DFT results

ordered SnSe<sub>0.5</sub>Te<sub>0.5</sub> (R-3m), (11-20) slab, 8.6 Å thin film / HSE06 / calculated bandgap energy 0.91 eV
FePd (iron palladium) (R-3m), (11-20) slab, 8.0 Å thin film / LDA / density of states N(E) averaged over approximately E<sub>F</sub> ± 0.2 eV 0.896 states/eV per atom / spin polarisation near the Fermi level -61.46 % / largest local magnetic moment (spin contribution) 2.957 Bohr magnetons
GeSb<sub>2</sub>STe<sub>3</sub>, 2D form / PBEsol (remark: doubtful) / electron affinity (EA) 4.25 eV
TiSiC<sub>2</sub> (P6<sub>3</sub>mc) / MACE-MPA-0 (machine-learned potential) / lowest zone-center optical phonon frequency (negative if imaginary) 97.35 cm-1
face-centered cubic palladium, (110) slab, 4.2 Å thin film / PBE / density of states N(E) averaged over approximately E<sub>F</sub> ± 0.2 eV 2.717 states/eV per atom
tetradymite-type Bi<sub>2</sub>Se<sub>2</sub>Te, 2D form, 2-layer / MACE-MPA-0+D3(BJ) (machine-learned potential) / cleaving energy 0.39 J m-2
GaSe (P-6m2), sheet, 1 layer / MS2 / calculated smallest direct gap 2.578 eV; vs expt.: bulk GaSe (ε, P-6m2): smallest direct gap 2.03 eV (single crystal, optical absorption)
Zn<sub>2</sub>MgCd<sub>3</sub>O<sub>6</sub> (P31m) / r2SCAN / cell parameter a 5.859 angstrom / c 5.626 angstrom / density 5.841 g/cm^3 / average nearest-neighbor distance 2.018 angstrom / shortest interatomic distance 1.939 angstrom
MoW<sub>2</sub> (P-3m1) / r2SCAN+SOC / density of states N(E) averaged over approximately E<sub>F</sub> ± 0.4 eV 0.455 states/eV per atom
Ni<sub>2</sub>P (dinickel phosphide) (P-62m), (10-10) slab, 20.1 Å thin film / LDA / density of states N(E) averaged over approximately E<sub>F</sub> ± 0.2 eV 0.594 states/eV per atom
V<sub>2</sub>TiHfO<sub>8</sub> (Pm) / PW91 / density of states N(E) averaged over approximately E<sub>F</sub> ± 0.4 eV 0.210 states/eV per atom / spin polarisation near the Fermi level 76.81 % / largest local magnetic moment (spin contribution) 0.988 Bohr magnetons
1T-platinum(IV) selenide (P-3m1), 2D form, 2-layer / r2SCAN / electron affinity (EA) 4.69 eV
ordered InSe<sub>0.75</sub>S<sub>0.25</sub> (C2/m) / revPBE+D3 / m<sub>e</sub>* 0.11 m_0
monoclinic calcium dicarbide-II, N substitutional on C, substituted fraction x = 1/16 / r2SCAN / cell parameter a 6.615 angstrom / unit-cell edge length b 4.164 angstrom / c 7.166 angstrom / mean distance between the dopant and the closest atom 1.188 angstrom / atomic volume change ΔΩ/Ω<sub>0</sub> -1.966 %
Ca<sub>3</sub>BaF<sub>4</sub>Cl<sub>4</sub> (I4mm) / PET-MAD-S 1.6 (machine-learned potential) / volume per atom 19.0 Å3/atom
NbTa<sub>2</sub>TiC<sub>4</sub> (P2/m) / PET-OMAD-S (machine-learned potential) / ΔH<sub>f</sub> -0.78 eV per atom